DFT results

| Crystal | Case | Method | Remark | Stable charge state for E_F from E_V to E_C in Si0.75Ge0.25 [e] |
|---|---|---|---|---|
| Si dangling bond (backed by three O) with added F near the interface of nitrided SiO2 on Si0.75Ge0.25(110) strained to Si | 6.1 Å into the amorphous SiO2 from interface 1 | r2SCAN | one site in one model; shallow levels aren't counted; a lower structure may be missing | 0.00 |